DFT results

[LC-ωPBE-D3(BJ)/SMD//B3LYP-D4] transformation of H₂O plus SiH(OH)(GeH₃)(SiH₃) into Si(OH)₂(GeH₃)(SiH₃) plus H₂ under aqueous conditions, undissociated molecules at 1 mol/L in pure water, no explicit solvent (remark: checked against only a few measurements): Gibbs energy of reaction at 25 °C = -71.3 kJ/mol
[LC-ωPBE-D3(BJ)/SMD//B3LYP-D4] the aqueous reaction H2SO4 + In(OH)2(OIn(OH)2(H2O))(H2O) → S(O)2(OH)(OIn(OH)2(H2O)) + In(OH)3(H2O), undissociated molecules at 1 mol/L in pure water, no explicit solvent (remark: checked against only a few measurements): Gibbs energy of reaction at 25 °C = -56.5 kJ/mol
[DLPNO-CCSD(T)/CBS//B3LYP-D4 plus ωB97M-V/SMD solvation] the aqueous reaction H2O2 + GeH2(SiH3)2 → H2O + GeH(OH)(SiH3)2, undissociated molecules at 1 mol/L in pure water, no explicit solvent (remark: checked against only a few measurements): Gibbs energy of reaction at 25 °C = -354.8 kJ/mol
[r²SCAN-D4/SMD//B3LYP-D4] transformation of HF plus Si(OH)(NH₂)₂(NHSiH₃) into SiH₃(NH₂) plus SiF(OH)(NH₂)₂ under aqueous conditions, undissociated molecules at 1 mol/L in pure water, no explicit solvent (remark: checked against only a few measurements; the continuum hydrates HF too weakly): Gibbs energy of reaction at 25 °C = -87.0 kJ/mol
[LC-ωPBE-D3(BJ)/SMD//B3LYP-D4] transformation of H₂O₂ plus InCl₂(AsH₂)(H₂O) into H₂O plus InCl₂(OAsH₂)(H₂O) under aqueous conditions, undissociated molecules at 1 mol/L in pure water, no explicit solvent (remark: checked against only a few measurements): Gibbs energy of reaction at 25 °C = -266.3 kJ/mol
[LC-ωPBE-D3(BJ)/SMD//B3LYP-D4] transformation of HCl plus Zr(OH)₃(NHZrF₃) into ZrF₃Cl plus Zr(OH)₃(NH₂) under aqueous conditions, undissociated molecules at 1 mol/L in pure water, no explicit solvent (remark: checked against only a few measurements): Gibbs energy of reaction at 25 °C = -78.0 kJ/mol
[LC-ωPBE-D3(BJ)/SMD//B3LYP-D4] the aqueous reaction H2O2 + Si(GeH3)2(SiH3)(SiH2OH) → H2O + Si(GeH3)2(SiH3)(OSiH2OH), undissociated molecules at 1 mol/L in pure water, no explicit solvent (remark: checked against only a few measurements): Gibbs energy of reaction at 25 °C = -489.8 kJ/mol
[DLPNO-CCSD(T)/CBS//B3LYP-D4 plus ωB97M-V/SMD solvation] transformation of H₂O₂ plus SiH(OH)₂(SiH₃) into H₂O plus SiH(OH)₂(OSiH₃) under aqueous conditions, undissociated molecules at 1 mol/L in pure water, no explicit solvent (remark: checked against only a few measurements): Gibbs energy of reaction at 25 °C = -559.4 kJ/mol
[ωB97M-V/C-PCM//B3LYP-D4] transformation of HF plus GeF₂(SiH₃)₂ into GeF₃(SiH₃) plus SiH₄ under aqueous conditions, undissociated molecules at 1 mol/L in pure water, no explicit solvent (remark: checked against only a few measurements): Gibbs energy of reaction at 25 °C = -57.6 kJ/mol
[ωB97M-V/C-PCM//B3LYP-D4] aqueous reaction H3PO4 + Si(OH)3(OSiF(OH)2) → SiF(OH)2(OP(O)(OH)2) + Si(OH)4, undissociated molecules at 1 mol/L in pure water, no explicit solvent (remark: checked against only a few measurements): Gibbs energy of reaction at 25 °C = 17.3 kJ/mol
[r²SCAN-D4/SMD//B3LYP-D4] the aqueous reaction Si(NH2)3(NHSiH3) + H2SO4 → SiH3(NH2) + Si(NH2)3(OS(O)2(OH)), undissociated molecules at 1 mol/L in pure water, no explicit solvent (remark: checked against only a few measurements): Gibbs energy of reaction at 25 °C = -121.5 kJ/mol
[ωB97M-V/C-PCM//B3LYP-D4] aq. reaction forming SiF(OH)₃ plus Si(OH)₄ from H₂O plus Si(OH)₃(OSiF(OH)₂), undissociated molecules at 1 mol/L in pure water, no explicit solvent (remark: checked against only a few measurements): Gibbs energy of reaction at 25 °C = 2.9 kJ/mol
[ωB97M-V/C-PCM//B3LYP-D4] aq. reaction forming GeF(OH)₃ plus Ge(OH)₄ from HF plus Ge(OH)₃(OGe(OH)₃), undissociated molecules at 1 mol/L in pure water, no explicit solvent (remark: checked against only a few measurements): Gibbs energy of reaction at 25 °C = -22.6 kJ/mol
[LC-ωPBE-D3(BJ)/SMD//B3LYP-D4] the aqueous reaction H2O + Si(GeH3)(OSiH3)3 → Si(OH)(OSiH3)3 + GeH4, undissociated molecules at 1 mol/L in pure water, no explicit solvent (remark: checked against only a few measurements): Gibbs energy of reaction at 25 °C = -100.6 kJ/mol
[ωB97M-V/C-PCM//B3LYP-D4] transformation of H₂O₂ plus In(OH)₂(PH₂)(H₂O) into H₂O plus In(OH)₂(OPH₂)(H₂O) under aqueous conditions, undissociated molecules at 1 mol/L in pure water, no explicit solvent (remark: checked against only a few measurements): Gibbs energy of reaction at 25 °C = -290.0 kJ/mol
[ωB97M-V/C-PCM//B3LYP-D4] transformation of H₂O plus SiH₃(GeH₃) into SiH₂(OH)(GeH₃) plus H₂ under aqueous conditions, undissociated molecules at 1 mol/L in pure water, no explicit solvent (remark: checked against only a few measurements): Gibbs energy of reaction at 25 °C = -57.1 kJ/mol
[ωB97M-V/SMD//B3LYP-D4] aqueous reaction HOOCCOOH + Zn(OH)(OZn(OH)(H2O)2)(H2O)2 → Zn(OH)(OC(O)(C(O)(OH)))(H2O)2 + Zn(OH)2(H2O)2, undissociated molecules at 1 mol/L in pure water, no explicit solvent (remark: checked against only a few measurements): Gibbs energy of reaction at 25 °C = -19.9 kJ/mol, electronic energy of reaction = -3.4 kJ/mol
[ωB97M-V/C-PCM//B3LYP-D4] H₃PO₄ + Ti(OH)₃(NHTi(OH)₃) → Ti(OH)₃(OP(O)(OH)₂) + Ti(OH)₃(NH₂) (aqueous phase), undissociated molecules at 1 mol/L in pure water, no explicit solvent (remark: checked against only a few measurements): Gibbs energy of reaction at 25 °C = -87.7 kJ/mol
[ωB97M-V/C-PCM//B3LYP-D4] transformation of HF plus SiH₂F(GeH₃) into SiHF₂(GeH₃) plus H₂ under aqueous conditions, undissociated molecules at 1 mol/L in pure water, no explicit solvent (remark: checked against only a few measurements): Gibbs energy of reaction at 25 °C = -113.6 kJ/mol
[DLPNO-CCSD(T)/CBS//B3LYP-D4 plus ωB97M-V/SMD solvation] transformation of H₂O₂ plus GeF₃(OSiH₃) into GeF₃(OOH) plus SiH₃(OH) under aqueous conditions, undissociated molecules at 1 mol/L in pure water, no explicit solvent (remark: checked against only a few measurements): Gibbs energy of reaction at 25 °C = 28.8 kJ/mol
[r²SCAN-D4/SMD//B3LYP-D4] transformation of H₂O₂ plus Si(OH)₂(SiH₃)₂ into Si(OH)₂(OOH)(SiH₃) plus SiH₄ under aqueous conditions, undissociated molecules at 1 mol/L in pure water, no explicit solvent (remark: checked against only a few measurements): Gibbs energy of reaction at 25 °C = -102.9 kJ/mol
[LC-ωPBE-D3(BJ)/SMD//B3LYP-D4] aqueous reaction H2O2 + H14Si9 (SMILES [SiH2]1[SiH]2[SiH2][SiH]3[SiH2][SiH]1[SiH2][SiH]3[SiH2]2) → H2O + H14OSi9 (SMILES O[Si]12[SiH2][SiH]3[SiH2][SiH]([SiH2][SiH]1[SiH2]3)[SiH2]2), undissociated molecules at 1 mol/L in pure water, no explicit solvent (remark: checked against only a few measurements): Gibbs energy of reaction at 25 °C = -395.1 kJ/mol
[ωB97M-V/C-PCM//B3LYP-D4] transformation of SiF₂(OSiH₃)₂ plus NH₂OH into SiF₂(ONH₂)(OSiH₃) plus SiH₃(OH) under aqueous conditions, undissociated molecules at 1 mol/L in pure water, no explicit solvent (remark: checked against only a few measurements): Gibbs energy of reaction at 25 °C = 25.2 kJ/mol
[DLPNO-CCSD(T)/CBS//B3LYP-D4 plus ωB97M-V/SMD solvation] aqueous reaction HF + H13FSi9 (SMILES F[Si]12[SiH2][SiH]3[SiH2][SiH]([SiH2][SiH]1[SiH2]3)[SiH2]2) → H14F2Si9 (SMILES F[Si]1(F)[SiH2][SiH]2[SiH2][SiH2][SiH2][SiH]([SiH2]2)[SiH2]1), undissociated molecules at 1 mol/L in pure water, no explicit solvent (remark: checked against only a few measurements; the continuum hydrates HF too weakly): Gibbs energy of reaction at 25 °C = -97.0 kJ/mol